[DFT (PBE)] GdCo5 (P6/mmm): density of states within about 0.4 eV of the Fermi level = 1.363 states/eV per atom, spin polarisation near the Fermi level = -69.19 %, largest spin moment on one atom = 6.737 μB
[DFT (PBEsol)] TaP4 (C2/c), (001) surface, 5.5 Å film: density of states within about 0.2 eV of the Fermi level = 0.339 states/eV per atom